First-principles data

Cu2Zn0.5Mg0.5SiS4 [Pmn21], random alloy by HSE06 → calculated band gap with spin-orbit coupling 2.77 eV, calculated gap bowing 0.37 eV